Calculated properties

crystal  space group  system  functional  remark  result
Si–N bond scission in SiF3-N(CH3)SiH3, a molecular model of SiCN, via acidic hydrolysis with H3O⁺ in water  -  3 additional explicit water molecules, 1 M etchant, associative mechanism  LC-ωPBE-D3(BJ)/SMD//B3LYP-D4  this method missed its lab check; ωB97M-V's Si-N barriers are far below those from measured etch rates  ΔG‡(25 °C, largest rise from reactants or any earlier minimum) 60.5 kJ/mol; log10(k_Eyring/s⁻¹) per bond at 25 °C with 1 mol/L etchant 2.2
perovskite SrZrO3 with 2 Hf for Zr in 8 formula units  -  one quasi-random cell, stress-free, space group P21/m  DFT-PBEsol  not checked against measurements; its force constants are noisier than usual  frequency of the lowest optical mode at Γ in the 40-atom cell without LO-TO splitting 67 cm^-1; ω_max(Γ) (optical modes, 40-atom cell, no LO-TO splitting) 786 cm^-1
SiO2  -  primary Si recoil, alpha-quartz lattice, 180-atom simulation box at 0 K, single 32.6 eV recoil event along [-0.41 0.18 0.24 -1] from a site 4-fold coordinated by O, 51° off head-on with a bonded neighbor, O atom 1.1 Å along and 1.2 Å off the launch line  r2SCAN molecular dynamics  -  kinetic energy of the primary knock-on atom at 3.76 fs 27.34 eV; kinetic energy of the primary knock-on atom at 5.31 fs 24.50 eV; kinetic energy of the primary knock-on atom at 7.77 fs 21.84 eV; kinetic energy of the primary knock-on atom at 11.35 fs 19.26 eV; kinetic energy of the primary knock-on atom at 16.16 fs 14.99 eV; kinetic energy of the primary knock-on atom at 25.31 fs 5.47 eV
MgZnSe2  P-4m2  As on Mg's site, an ordered alloy  DD-RSH-CAM  -  PL FWHM (300 K, hole capture, initial charge 0) 0.55 eV
non-crystalline Ga2O3  -  O atom (bonded to 3 Ga; 2.56 Å from the defect) at an O vacancy (charge +2; the missing O was bonded to 3 Ga; nearest metals Ga at 2.4 Å, Ga at 2.7 Å, Ga at 2.8 Å, Ga at 3.0 Å and Ga at 3.0 Å)  DFT-r2SCAN  such values missed their lab check; a learned potential made the glass  ¹⁷O quadrupole coupling constant (C_Q) 3.53 MHz; asymmetry ηQ of the quadrupole coupling tensor 0.06
zinc-blende AlP  F-43m  Pb on Al's site, with the pure elements as reservoirs  rev-vdW-DF2 with HSE06 band edges  not checked against measurements  formation energy ΔEf with the Fermi level at the center of the bandgap 2.32 eV; most stable charge state with the Fermi level at midgap 1 e
Pt at the Σ17 (530)[001] symmetric tilt grain boundary in bcc Mo  -  substituting on the most compressed Mo site, one solute atom per 0.87 nm²  DFT-r2SCAN  this method missed its lab check  E_seg vs. substitutional solute in bulk Mo (E_seg < 0: segregation favored) -0.95 eV
amorphous In-Ga oxide (In:Ga = 1:2)  -  In atom (bonded to 5 O; to 6 O without the defect; 3.60 Å from the defect) at interstitial H (charge -1; as H on metal; nearest metals Ga at 1.7 Å, In at 1.9 Å, Ga at 3.1 Å, Ga at 3.2 Å and In at 3.2 Å)  LAK on r2SCAN geometries  such values missed their lab check, which had only other elements; a learned potential made the glass; usually not the lowest form at this charge; includes a lasting rearrangement of the glass  QCC C_Q for In-115 318 MHz
wet-etch reaction in which aqueous HF2⁻ breaks the Si-Si bond of silicon modeled as a SiH(SiH3)2-SiH3 cluster  -  no added explicit waters, c(etchant) = 1 mol dm⁻³, alternative associative mechanism, the lowest path found being another  PBE0-D3(BJ)/SMD//B3LYP-D4  this method missed its lab check; with so few waters the barrier may be far off  ΔG‡(25 °C, largest rise from reactants or any earlier minimum) 97.8 kJ/mol
Ge(GeH3)2(OH)-GeH3 + F⁻ + NH4⁺ in water, Ge-Ge bond cleavage (cluster model of germanium)  -  direct reaction with 1 M pre-associated etchant without forming an adduct, 3 extra explicit solvent waters  PBE0-D3(BJ)/SMD//B3LYP-D4  this method missed its lab check; no saddle was found, so a constrained structure stands in for it  Gibbs free energy of the first transition state (Ge-F bond formation and Ge-Ge bond cleavage) relative to the separated reactants at 25 °C 122.5 kJ/mol
amorphous In-Zn oxide (In:Zn = 2:1)  -  O atom (neighbours In at 2.06 Å (which has 6 O), In at 2.10 Å (5 O), In at 2.15 Å (6 O)), defect-free, quenched sample 1, 1 eV broadening, energy scale calibrated to ZnO's measured peak  LAK with a full core hole on r2SCAN geometries  such values missed their lab check; a learned potential made the glass  X-ray absorption onset E_onset at the O K edge (0.25 Mb criterion) 530.98 eV; center of gravity of the O K-edge absorption from 528 to 548 eV 538.21 eV; O K-edge XANES peak energy (peak 1 of 3) 532.9 eV; energy of the 2nd of 3 maxima in the oxygen K-edge X-ray absorption spectrum 536.2 eV; O K-edge photoabsorption peak location (no. 3 of 3) 539.2 eV
reaction Ir(EtCp)(cod)* → Ir(cyclo[C(CHCH3)CHCHCHCH])(cod)* + H* on Ir(211) precovered with 5.5 H per nm²  -  1.82 nm² cell, cod: 1,5-cyclooctadiene  harmonic transition-state theory on optB88-vdW//rev-vdW-DF2  the same calculation in rev-vdW-DF2 missed its lab check on clean surfaces' barriers; any barrier to entering the layer is left out; may be too fast, as any rise to the separated fragments isn't counted  base-10 logarithm of the reaction probability per incident gas molecule at 300 °C, if not blocked by the layer 0.0
Hf0.5Zr0.5O2:(Al,H) in the polar Pca2₁ phase, 6.25% cation-site Al and 3.12% anion-site H  -  no applied stress, random alloy modelled by one Hf15Zr15Al2O62H2 SQS, single-domain, axis convention: 1 the longest axis, 3 parallel to P on the fluorite-referenced branch  r2SCAN+rVV10  not checked against measurements  33 component of the piezoelectric strain tensor d -2.4 pm/V; 31 component of the piezoelectric strain tensor d -3.0 pm/V; 32 component of the piezoelectric strain tensor d -2.1 pm/V; 15 component of the piezoelectric strain tensor d -3.5 pm/V; 24 component of the piezoelectric strain tensor d 8.7 pm/V; effective thin-film piezoelectric constant d33,f, clamped in plane, along c -3.96 pm/V
hexagonal GaN  -  zinc at the gallium position complexed with a missing gallium atom, total magnetic moment 2 μB for q = -2 and 1 μB for q = -3, metastable configuration at q = -3  DFT-r2SCAN  the pair isn't bound at some charges  ΔQ (-2/-3) 1.46 amu^½ Å; largest atomic displacement between the -2 and -3 charge states 0.09 angstrom
the reaction TiCpCl3* → Ti(cyclo[CCHCHCHCH])Cl3* + H* on Al-terminated γ-TiAl(110) precovered with 3.7 CH3CH(CH2)CH3 per nm²  -  1.37 nm² cell  RPBE//rev-vdW-DF2  the surface itself rearranges; may include the slab's own magnetism; the layer rearranges into a higher form than its reference, and a lower one may exist; may include a further rebuilding of the surface; the reactant is unbound in this method, so this means little  forward barrier Ea,fwd, referenced to the adsorbed reactant 3.76 eV
BiSbTe3  P2/m, monoclinic  niobium at the bismuth position, alloy with an ordered atomic arrangement  DD-RSH-CAM  an unsure finite-size correction; a charge may not be stable; this method missed its lab check on levels  0–0 transition energy for electron capture starting from charge state +1 0.31 eV; dFC (electron capture, initial charge state +1) 0.11 eV; peak emission energy Eem for electron capture at charge +1 (if radiative) 0.20 eV; emission FWHM at room temperature for electron capture in charge state +1 0.18 eV
tetragonal SrTiO3  -  silver at the titanium position, charge 0, spin 1/2, about C1 symmetry, nucleus: O with 1 Ti at 1.87 Å, 1 Ag at 2.10 Å and 3 Sr at 2.57 to 2.78 Å, 2.1 Å from the atom with the most spin  r2SCAN on HSE06 geometries  this charge is never the stable one; some of the distortion may be the host's own  ¹⁷O quadrupolar coupling constant CQ -4.77 MHz; Voronoi spin population of the atom 0.203 electrons
monoclinic ZrO2  P2_1/c, monoclinic  yttrium at the zirconium position complexed with a hydrogen interstitial defect, charge +1, spin 1/2, about C1 symmetry, nucleus: Y with 7 O at 2.16 to 2.47 Å, part of the defect, 2.47 Å from the atom with the most spin  DFT-HSE06  a lower, rearranged state exists; the isotropic part lacks core polarization  ⁸⁹Y Fermi contact coupling a_iso -0.62 MHz; axial component b of the ⁸⁹Y hyperfine tensor (where A∥ = a + 2b) -1.97 MHz
reaction (EtCp)* → CH3CH2CCHCHCHCH* on Co/Si-terminated CoSi2(110)  -  -  RPBE//rev-vdW-DF2  not checked against measurements  energy of reaction with all species adsorbed separately 0.34 eV
gas-phase ion-pair formation e⁻ + GeMe3(O2CH) → GeMe3⁺ + O2CH⁻ + e⁻  -  -  CCSD(T)//ωB97X-D3(BJ)  not checked against measurements  thermochemical threshold at 0 K 7.51 eV
BN  F-43m  C on B's site next to O on N's site, charge 0, C3v symmetry, atom: the defect's O, with 3 B as neighbours  DFT-r2SCAN  -  largest eigenvalue of the on-site force-constant matrix (all other atoms held fixed) 31.7 eV/Å²; self-force constant along the middle principal axis with the rest of the lattice frozen 31.5 eV/Å²; on-site force constant along the softest direction (all other atoms fixed) 22.5 eV/Å²
single Sr atom on free-standing monolayer 1H-MoSe2 with a single Mo vacancy  -  saddle-point geometry for through-sheet diffusion  r2SCAN+rVV10  -  distance of the atom from the monolayer mid-plane 2.08 angstrom; Bader charge of Sr 1.47 e; Hirshfeld moment on Sr 0.01 μB; total spin moment M_tot 2 μB; shortest Sr-Se distance 2.71 angstrom; sheet distortion energy (E_dist) 2.37 eV
layered hexagonal (held flat) ZnO with Ca on 16.7% of the cation sites  -  stress-free, one quasi-random Zn40Ca8O48 cell  r2SCAN+rVV10  not checked against measurements  relative energy with respect to the wurtzite phase 81.6 meV per formula unit
polar orthorhombic (Pca21) Hf0.75Zr0.25O2 with Ge on 6.25% of the cation sites  -  stress-free, one quasi-random Hf23Zr7Ge2O64 cell, uniform polarization reversal through the tetragonal structure  DFT-r2SCAN  the same calculation in r2SCAN+rVV10 missed its lab check; real films switch at far lower fields  intrinsic Ec from the steepest slope of the path (forward) 9.3 MV/cm; backward intrinsic coercive field (maximum-slope estimate from the switching path) 10.4 MV/cm